DD-r2SCAN run on monoclinic HfO2 (P21/c), N on O's site, on the O site with 3 Hf neighbours at a mean 2.08 Å, net spin 1 μB at charge 0 and 0 μB at charge -1, in a metastable form at charge -1 (remark: one charge is never the lowest (negative U); the host also self-traps holes; such values missed their lab check) finished: vertical transition energy for radiative hole capture, initial charge state -1 = 1.48 eV, vertical optical transition energy for hole ionization at q = 0 = 3.92 eV